- Sn₂Ge₅S₇ (C2/m): DFT (PBEsol) avg. NN distance at the S site (6 neighbors) 2.736 Å